Computed values

crystal  space group  case  method  computed widest band gap in the vicinity of the Fermi level [eV]  computed HOMO-LUMO gap [eV]
ordered Hg0.5Zn0.5Te  P63mc, #186  neutral Hg on the Zn site (Hg(Zn)), 32-atom host supercell  r2SCAN  0.329  0.329